Computed values

F2LiO2Ta (Cmmm) by HSE06 -> theoretical smallest direct band-gap energy Eg,dir 5.56 eV
Li3O3Tl (P-31m) by HSE06 -> theoretical smallest direct band-gap energy Eg,dir 3.17 eV, calculated density 6.10 g/cc, ΔE vs. competing phases 84 meV atom⁻¹
F6NaScTl2 (P4/mmm) by r²SCAN -> theoretical smallest direct band-gap energy Eg,dir 4.23 eV
Cs2CaP2O7 (Cm) by HSE06 -> theoretical smallest direct band-gap energy Eg,dir 6.82 eV
CsCl-type cesium auride (Pm-3m) by PBE0 -> theoretical smallest direct band-gap energy Eg,dir 2.59 eV, calculated density 6.55 g/cc; vs measured: density 7.065 g/cm³ (CsCl type)
BaGeP2 (I-42d), spin-restricted by PBE -> theoretical smallest direct band-gap energy Eg,dir 0.89 eV
F15V3Zr2 (P2/m) by r2SCAN+U -> theoretical smallest direct band-gap energy Eg,dir 0.29 eV
Li4ZrO4 (lithium orthozirconate) (P-43m) by r2SCANh -> theoretical smallest direct band-gap energy Eg,dir 6.87 eV, calculated density 3.31 g/cc; vs measured: Li4ZrO4 (monoclinic, Cc): density 3.86 g/cm³
FLi7N2 (Cm) by PBEsol -> theoretical smallest direct band-gap energy Eg,dir 1.59 eV
GeI2Y2 (R-3m) by HSE06 -> theoretical smallest direct band-gap energy Eg,dir 1.04 eV
ordered In0.5Al0.5F2 (F-43m) by PBE -> theoretical smallest direct band-gap energy Eg,dir 4.83 eV
CaNiO3 (C2/m) by r2SCAN+U -> theoretical smallest direct band-gap energy Eg,dir 2.02 eV